Calculated properties

Calculations on the rhenium hydride Re3H (R-3c) with revTPSS yield a ΔHf of 0.1 eV atom⁻¹.
Calculations on K2GaAlSn4 intermetallic (P21) (temperature: 300, mass of: K, mass: 23.0) with Boltzmann equation in r2SCAN, with K's mass set to 23 yield a κl,avg (300 K, BTE, r2SCAN, mass of one element modified) of 1.46 W/(m·K), a r2SCAN Boltzmann-transport lattice thermal conductivity κl along the best-conducting direction at room temperature after mass substitution on one element of 1.58 W/(m·K), a smallest principal component of the lattice thermal conductivity tensor at room temperature from the Boltzmann transport equation with r²SCAN and a modified mass for one element of 1.33 W/(m·K), a ratio of maximum to minimum directional lattice thermal conductivity at room temperature from the Boltzmann transport equation with r2SCAN and an altered atomic mass for one element of 1.19, a direction-averaged κL at room temperature without isotope scattering (r2SCAN phonon BTE, modified atomic mass for one element) of 1.47 W/(m·K) and a r²SCAN BTE mode-averaged phonon linewidth normalized by frequency at room temperature with mass substitution on one element of 2.51 %.